DFT results

formula, space group, system, method, remark, result, experiment
BaBePH, P3m1, "(11-20) surface, 13.9 Å film", PET-MAD-S 1.6 (machine-learned potential), -, surface energy 0.62 J m-2, -
gadolinium sulfide GdS₂, "P2₁/c, No. 14", "bismuth-for-sulfur substitution (next to 5 Gd), 1/16 substitution", MVS, -, net μ_spin per cell 55 μ_B; maximum atom-resolved spin moment 6.761 μ_B, -
HfS2, R-3m, "sheet, 2 layers", HSE06+D3, -, average distance from each atom to its closest neighbor 2.534 Å; thickness t measured between outermost atomic centres 9.072 Å; mean spacing of neighbouring layers 6.204 Å, -
Au-Ag-In compound AuAg₃In, "R3m, No. 160", "(11-20) surface plane, 8.9 Å thick", HSE06, -, electronic density of states near the Fermi level (within about 0.2 eV) 0.330 states/eV per atom, -
barium tungsten oxide Ba₃W₂O₉, "R-3c, No. 167", "cerium-for-tungsten substitution, 1/4 substitution", r2SCANh, -, calculated largest energy gap near the Fermi level 2.510 eV; calculated gap between the highest occupied and lowest unoccupied levels 1.139 eV; net μ_spin per cell 2 μ_B; maximum atom-resolved spin moment 0.431 μ_B, -
yttrium molybdenum carbide Y₃MoC₃, "Cmcm, No. 63", "lanthanum-for-yttrium substitution (site 1 of 2), 8.33% La-doped", PBEsol, -, electronic density of states near the Fermi level (within about 0.4 eV) 0.403 states/eV per atom, -
tetragonal SrTiO3, I4/mcm, "F substituting for O (6-fold site), 16.7% F", PBEsol+U, -, calculated gap between the highest occupied and lowest unoccupied levels 0.000 eV, -
Ti-Ni compound Ti₇Ni₃, "P6₃mc, No. 186", -, r2SCAN+rVV10, -, calculated band-gap energy 0.00 eV, -
scandium iron indium germanide Sc₃FeIn₃Ge₂, "P-62m, No. 189", -, PBEsol, -, lowest zone-center optical phonon frequency (negative if imaginary) 92.69 cm⁻¹, -
Gd-Pd-Al compound GdPdAl, -, "(10-10)-oriented film, ~12 Å thick, outermost Gd replaced by Lu", PBEsol, -, electronic density of states near the Fermi level (within about 0.2 eV) 0.736 states/eV per atom; spin polarization around the Fermi energy 2.33 %; maximum atom-resolved spin moment 6.999 μ_B, -
Ba₃N₂O₁₂Si₆, "P-3, No. 147", "arsenic-for-nitrogen substitution, 1/4 substitution", HSE06, -, calculated largest energy gap near the Fermi level 4.888 eV; calculated gap between the highest occupied and lowest unoccupied levels 4.888 eV, "undoped Ba3N2O12Si6 (P-3): optical gap = 5.25 eV (powder, Tauc plot with exponent 1/2, diffuse reflectance)"
CFSr(010) surface, "C2/m, No. 12", 10.2 Å thick, HSE06, -, average distance from each atom to its closest neighbor 2.026 Å; film thickness (nucleus to nucleus) 8.238 Å; smallest interatomic separation 1.244 Å, -
Mg-Pd-Sn compound Mg₂PdSn₂, "I4₁/amd, No. 141", "(101) surface plane, 9.1 Å thick", sX-LDA, -, electronic density of states near the Fermi level (within about 0.2 eV) 0.179 states/eV per atom, -
BiSb₂ScSe₆, "Cm, No. 8", "ultrathin sheet, 2-layer-thick film", SG4, doubtful, ionization potential (IP) 4.73 eV, -
Ca-Ni-Al compound CaNiAl, -, "(010)-oriented film, thickness t ≈ 8 Å (ordered-cell indices), Co substitution at the outermost Ni sites", PBEsol, -, work function φ 3.15 eV, -
Br₆GeTlY, -, "(11-20)-oriented film, thickness t ≈ 14 Å (ordered-cell indices), Cl substitution at the outermost Br sites", LDA, -, electron affinity χ 3.38 eV, -